sodalite-type Na<sub>4</sub>Ga<sub>3</sub>Ge<sub>3</sub>O<sub>12</sub>(BH<sub>4</sub>), at 300 K
functional: r²SCAN
frequency at 50% cumulative lattice thermal conductivity for 100 nm grains: 46 cm⁻¹
frequency at 90% cumulative lattice thermal conductivity for 100 nm grains: 136 cm⁻¹

CoMn<sub>2</sub>O<sub>6</sub> (C2/m), at 300 K
functional: r²SCAN+U+rVV10
frequency at 50% cumulative lattice thermal conductivity for 100 nm grains: 180 cm⁻¹
frequency at 90% cumulative lattice thermal conductivity for 100 nm grains: 330 cm⁻¹

LiFeGe<sub>2</sub>O<sub>6</sub> (C2/c), at 300 K
functional: r²SCAN+U
frequency at 50% cumulative lattice thermal conductivity for 100 nm grains: 81 cm⁻¹
frequency at 90% cumulative lattice thermal conductivity for 100 nm grains: 203 cm⁻¹

Sr<sub>2</sub>ZnPN (P2<sub>1</sub>/m), at 300 K
functional: r²SCAN
frequency at 50% cumulative lattice thermal conductivity for 100 nm grains: 74 cm⁻¹
frequency at 90% cumulative lattice thermal conductivity for 100 nm grains: 155 cm⁻¹

magnesium boron nitride (Mg<sub>3</sub>BN<sub>3</sub>) (P6<sub>3</sub>/m), at 600 K
functional: r²SCAN
frequency at 50% cumulative lattice thermal conductivity for 100 nm grains: 146 cm⁻¹
frequency at 90% cumulative lattice thermal conductivity for 100 nm grains: 329 cm⁻¹

KNd<sub>2</sub>NbO<sub>6</sub> (C2/m), at 600 K
functional: r²SCAN
frequency at 50% cumulative lattice thermal conductivity for 100 nm grains: 60 cm⁻¹
frequency at 90% cumulative lattice thermal conductivity for 100 nm grains: 320 cm⁻¹

BaNd2PdO5 (P4/mbm), at 600 K
functional: r²SCAN
frequency at 50% cumulative lattice thermal conductivity for 100 nm grains: 78 cm⁻¹
frequency at 90% cumulative lattice thermal conductivity for 100 nm grains: 377 cm⁻¹

ScAlCO (P6<sub>3</sub>mc), at 600 K
functional: r²SCAN
frequency at 50% cumulative lattice thermal conductivity for 100 nm grains: 173 cm⁻¹
frequency at 90% cumulative lattice thermal conductivity for 100 nm grains: 365 cm⁻¹